First-principles data

(2×1) reconstruction of clean Si(001), reaction NH3(g) → NH2* + H* (dissociative adsorption) at facing atoms of two dimer rows (bare Si and bare Si), 2.36 nm² supercell by HSE06-D3(BJ)//r²SCAN+rVV10 (remark: its k-points omit Γ, so the gap may be too wide) → calculated HOMO–LUMO gap of the thin slab before reaction (including surface states) 0.94 eV, highest occupied level of the slab relative to the vacuum level before the reaction -5.49 eV, lowest unoccupied energy level of the starting slab with respect to vacuum -4.55 eV
β-Si3N4(0001) functionalized with 6.0 NH2 and 6.0 NH per square nanometer, reaction N-SiH2I* + N → N-SiHI* + NH (hydrogen abstraction by a radical; following N-H* + SiH2I2 → N-SiH2I* + HI; the grafted Si is bonded to one NH of the surface), 1.50 nm² supercell by r²SCAN+rVV10 → calculated HOMO–LUMO gap of the thin slab before reaction (including surface states) 3.85 eV, calculated HOMO–LUMO gap of the thin slab at the TS (including surface states) 1.54 eV, calculated gap between the highest occupied and lowest unoccupied levels of the reacted thin slab (surface states included, any gaseous product removed) 1.87 eV
Si0.5Ge0.5(100), with OH on each dimer's Si and H on its Ge, on alternate sides of the row, etch step (*Ge)2(*GeH)Si(OH) + HF(g) → (*Ge)2(*GeH)SiF + H2O(g) (HF replacing OH), at the Si that starts bonded to O at 1.66, Ge at 2.39, Ge at 2.39 and Ge at 2.46 Å, whose 1.66 Å bond breaks, 1.22 nm² cell by HSE06-D3(BJ)//r²SCAN+rVV10 (remark: its k-points omit Γ, so the gap may be too wide; one random arrangement of the alloy) → calculated HOMO–LUMO gap of the thin slab before the step, including surface states 1.89 eV, highest occupied level of the slab relative to the vacuum level before reaction -4.99 eV, pre-reaction lowest unoccupied energy level of the slab with respect to vacuum -3.10 eV, calculated HOMO–LUMO gap of the thin slab at the transition state, including surface states 1.89 eV, calculated electronic band gap of the thin slab model at the end of the step, including surface states, with any evolved gas removed 1.89 eV, highest occupied energy level of the slab relative to vacuum after the reaction step and removal of any gaseous product -5.23 eV
α-cristobalite SiO2(101) with 4.9 F per nm², etch step (*O)SiF3 + HCl(g) → *OH + SiClF3(g) (HCl breaking the last Si-O back bond; once the site has reacted with 2 HF), 1.63 nm² cell by HSE06-D3(BJ)//r²SCAN+rVV10 → calculated HOMO–LUMO gap of the thin slab before the step, including surface states 8.10 eV, highest occupied level of the slab relative to the vacuum level before reaction -10.12 eV, pre-reaction lowest unoccupied energy level of the slab with respect to vacuum -2.02 eV, calculated HOMO–LUMO gap of the thin slab at the transition state, including surface states 6.13 eV, calculated electronic band gap of the thin slab model at the end of the step, including surface states, with any evolved gas removed 8.00 eV, highest occupied energy level of the slab relative to vacuum after the reaction step and removal of any gaseous product -10.08 eV
H-terminated Ge(111) (one H per surface Ge atom), etch step F2(g) → F (on the site's neighbour Ge and a further Ge) + F (on the site's own Ge), with the surface's Ge-Ge parted (the first reaction of F2 near the Ge-Ge back bond of (*Ge)3GeF), 1.25 nm² surface cell by r²SCAN+rVV10 (remark: its k-points omit Γ, so the gap may be too wide) → calculated HOMO–LUMO gap of the thin slab before the step, including surface states 1.48 eV, calculated post-reaction thin-slab bandgap (products adsorbed, surface states included) 1.46 eV